Computed values

gas-phase proton-transfer reaction B(CH$_{3}$)$_{3}$ + HCl → BCl(CH$_{3}$)$_{2}$ + CH$_{4}$ by r2SCAN-D4//ωB97X-D3(BJ) -> ΔH$_{rxn}$ at 298 K -101.5 kJ mol⁻¹
gas-phase reaction Al(CH3CH(CH2)CH3)2F → AlH(CH3CH(CH2)CH3)F + CH3C(CH2)CH3 by optB88-vdW//PBE0-D3(BJ) (remark: the same calculation in ωB97M-V missed its lab check) -> enthalpy of reaction at 298 K 94.8 kJ mol⁻¹
the gas-phase protolysis Si(CH3)3(N(CH3)2) + HCOOH → Si(CH3)3(OCHO) + HN(CH3)2 by r2SCAN-D4//ωB97X-D3(BJ) -> ΔH$_{rxn}$ at 298 K -52.4 kJ mol⁻¹
exchange reaction InF$_{3}$(g) + Zn(C$_{2}$H$_{5}$)$_{2}$(g) → In(C$_{2}$H$_{5}$)F$_{2}$(g) + Zn(C$_{2}$H$_{5}$)F(g) by PBE0-D3(BJ)//ωB97X-D3(BJ) (remark: not checked against measurements) -> ΔH$_{rxn}$ at 298 K -86.9 kJ mol⁻¹
gas-phase reaction SiF2(CH3)2 → SiF2CH3 + CH3 by CCSD(T)//PBE0-D3(BJ) -> enthalpy of reaction at 298 K 408.9 kJ mol⁻¹
gas-phase reaction MoCl5 → MoCl4 + Cl by r2SCAN-D4//PBE0-D3(BJ) -> enthalpy of reaction at 298 K 204.3 kJ mol⁻¹
exchange reaction InF$_{3}$(g) + Al(C$_{2}$H$_{5}$)$_{3}$(g) → In(C$_{2}$H$_{5}$)F$_{2}$(g) + Al(C$_{2}$H$_{5}$)$_{2}$F(g) by ωB97M-V//ωB97X-D3(BJ) (remark: not checked against measurements) -> ΔH$_{rxn}$ at 298 K -170.5 kJ mol⁻¹, Gibbs free energy of the products relative to the reactants at 100 °C and 1 bar -177.5 kJ mol⁻¹, Gibbs free energy of the products relative to the reactants at 200 °C and 1 bar -179.3 kJ mol⁻¹, Gibbs free energy of the products relative to the reactants at 300 °C and 1 bar -181.1 kJ mol⁻¹, Gibbs free energy of the products relative to the reactants at 400 °C and 1 bar -182.8 kJ mol⁻¹
gas-phase reaction ZrCp2Me2 + H2O → ZrCpMe2(OH) + CpH by r2SCAN-D4//PBE0-D3(BJ) (remark: not checked against measurements) -> enthalpy of reaction at 298 K 31.3 kJ mol⁻¹
gas-phase reaction cyclo[C(CH2)CHCHCHCH] → cyclo[C(CH2)CHCCHCH] + H by optB88-vdW//PBE0-D3(BJ) (remark: not checked against measurements) -> enthalpy of reaction at 298 K 477.1 kJ mol⁻¹
gas-phase reaction Rh(allyl)(chd) + H2 → RhH(chd) + propene, chd: 1,3-cyclohexadiene by r2SCAN-D4//PBE0-D3(BJ) (remark: not checked against measurements) -> enthalpy of reaction at 298 K 124.7 kJ mol⁻¹
gas-phase proton-transfer reaction IrF$_{6}$ + CH$_{3}$OH → Ir(CH$_{3}$O)F$_{5}$ + HF by r2SCAN-D4//ωB97X-D3(BJ) (remark: the same calculation in ωB97M-V missed its lab check on transition metals' reaction enthalpies; strong spin-orbit coupling is left out) -> ΔH$_{rxn}$ at 298 K -60.3 kJ mol⁻¹
gas-phase reaction Al(CH3)Cl2 → AlCl2 + CH3 by PBE0-D3(BJ) (remark: not checked against measurements) -> enthalpy of reaction at 298 K 336.8 kJ mol⁻¹, entropy change of the reaction at 298 K and 1 bar 153 J/(mol K)
gas-phase reaction GeH3(iBu) → GeH2 + isobutane by ωB97M-V//PBE0-D3(BJ) (remark: not checked against measurements) -> enthalpy of reaction at 298 K 124.3 kJ mol⁻¹, ΔG$_{r}$ at 298 K and 1 bar 82 kJ mol⁻¹, ΔG$_{r}$ at 500 K and 1 bar 52 kJ mol⁻¹, ΔG$_{r}$ at 700 K and 1 bar 24 kJ mol⁻¹
the gas-phase reaction Si(OH)(OtBu)3 + NH3 → Si(NH2)(OH)(OtBu)2 + tBuOH by ωB97M(2)//PBE0-D3(BJ) (remark: not checked against measurements) -> enthalpy of reaction at 298 K 53.8 kJ mol⁻¹
gas-phase reaction GaH2(NiPr2) → GaH + HNiPr2 by PBE0-D3(BJ) (remark: not checked against measurements) -> enthalpy of reaction at 298 K 108.1 kJ mol⁻¹, ΔrS(298 K, 1 bar) 155 J/(mol K)
gas-phase reaction SiMe(OMe)3 + H2O → SiMe(OH)(OMe)2 + MeOH by ωB97M(2)//PBE0-D3(BJ) (remark: not checked against measurements) -> enthalpy of reaction at 298 K 1.9 kJ mol⁻¹
the gas-phase reaction Sc(Me-amd)Cp2 → Sc(CH3NC(CH3)NCH2)Cp2 + H, Me-amd: N,N'-dimethylacetamidinate by ωB97M-V//PBE0-D3(BJ) (remark: not checked against measurements) -> enthalpy of reaction at 298 K 356.6 kJ mol⁻¹
gas-phase proton-transfer reaction MoF$_{5}$ + HCl → MoClF$_{4}$ + HF by PBE0-D3(BJ)//ωB97X-D3(BJ) (remark: the same calculation in ωB97M-V missed its lab check on transition metals' reaction enthalpies) -> ΔH$_{rxn}$ at 298 K -7.2 kJ mol⁻¹
exchange reaction IrF$_{6}$(g) + Si$_{2}$H$_{6}$(g) → IrHF$_{5}$(g) + SiH$_{3}$SiH$_{2}$F(g) by r2SCAN-D4//ωB97X-D3(BJ) (remark: not checked against measurements; strong spin-orbit coupling is left out) -> ΔH$_{rxn}$ at 298 K -109.6 kJ mol⁻¹
gas-phase reaction B(tBu)3 → BH(tBu)2 + Me2C=CH2 by CCSD(T)//PBE0-D3(BJ) (remark: not checked against measurements) -> enthalpy of reaction at 298 K 37.1 kJ mol⁻¹
gas-phase oxidative addition Rh(C2H4)Cp + HI → RhH(C2H4)CpI by CCSD(T)//ωB97X-D3(BJ) (remark: the same calculation in ωB97M-V missed its lab check on transition metals' reaction enthalpies) -> ΔH$_{rxn}$ at 298 K -188.6 kJ mol⁻¹
gas-phase reaction IrCp(CO)2 → IrCp(CO) + CO by CCSD(T)//PBE0-D3(BJ) (remark: not checked against measurements; a ground state's spin is unsure) -> enthalpy of reaction at 298 K 283.9 kJ mol⁻¹
gas-phase reaction cyclo[CH(SiH3)CHCHCHCH] → cyclo[C(SiH3)CHCHCHCH] + H by ωB97M-V//PBE0-D3(BJ) (remark: not checked against measurements) -> enthalpy of reaction at 298 K 350.1 kJ mol⁻¹
gas-phase reaction Ru(C2H5)Cp(CO)2 + Si(OH)(CH3)(OSiH3)2 → Ru(OSi(CH3)(OSiH3)2)Cp(CO)2 + C2H6, second reactant: a molecular model of a silanol beside a methyl; surface modeled: a low-k organosilicate by PW6B95-D3(BJ)//ωB97X-D3(BJ) (remark: not checked against measurements) -> ΔH$_{rxn}$ at 298 K -30.4 kJ mol⁻¹
gas-phase reaction AlMe2(OiPr) + H2O → AlMe(OH)(OiPr) + CH4 by PBE0-D3(BJ) (remark: not checked against measurements) -> enthalpy of reaction at 298 K -131.5 kJ mol⁻¹, ΔrS(298 K, 1 bar) -25 J/(mol K)
gas-phase silylation Ir(acac)(CO)2 + Si2H6 → Ir(SiH3)(CO)2 + SiH3OC(CH3)(CHC(CH3)(O)), acac: acetylacetonate by PBE0-D3(BJ)//ωB97X-D3(BJ) (remark: not checked against measurements) -> ΔH$_{rxn}$ at 298 K 97.2 kJ mol⁻¹
exchange reaction MoO$_{2}$F$_{2}$(g) + SiH$_{2}$Cl$_{2}$(g) → MoO$_{2}$ClF(g) + SiH$_{2}$ClF(g) by CCSD(T)//ωB97X-D3(BJ) (remark: not checked against measurements) -> ΔH$_{rxn}$ at 298 K -54.6 kJ mol⁻¹
gas-phase reaction Sc(OEt)3 → ScH(OEt)2 + MeCHO by PBE0-D3(BJ) (remark: not checked against measurements) -> enthalpy of reaction at 298 K 246.5 kJ mol⁻¹, ΔrS(298 K, 1 bar) 148 J/(mol K)
the gas-phase abstraction Ru(CH2CHCHCH2)(PhEt) + CH3 → Ru(cyclo[C(CHCH3)CHCHCHCHCH])(CH2CHCHCH2) + CH4, PhEt: ethylbenzene by ωB97M-V//ωB97X-D3(BJ) (remark: this method missed its lab check on transition metals' reaction enthalpies) -> ΔH$_{rxn}$ at 298 K -61.3 kJ mol⁻¹, Gibbs free energy of the products relative to the reactants at 100 °C and 1 bar -60.3 kJ mol⁻¹, Gibbs free energy of the products relative to the reactants at 200 °C and 1 bar -60.1 kJ mol⁻¹, Gibbs free energy of the products relative to the reactants at 300 °C and 1 bar -59.9 kJ mol⁻¹, Gibbs free energy of the products relative to the reactants at 400 °C and 1 bar -59.7 kJ mol⁻¹
gas-phase reaction ZnH(SiH3) → Zn + SiH4 by PBE0-D3(BJ) (remark: not checked against measurements) -> enthalpy of reaction at 298 K 6.5 kJ mol⁻¹, ΔrS(298 K, 1 bar) 90 J/(mol K)
gas-phase reaction Hf(NHiPr)(NMe2)3 → HfH(NMe2)3 + HN=CMe2 by ωB97M(2)//PBE0-D3(BJ) (remark: not checked against measurements) -> enthalpy of reaction at 298 K 176.3 kJ mol⁻¹
gas-phase reaction Rh(acac)3 → Rh(acac)2 + acac, acac: acetylacetonate by RPBE//PBE0-D3(BJ) (remark: not checked against measurements) -> enthalpy of reaction at 298 K 215.8 kJ mol⁻¹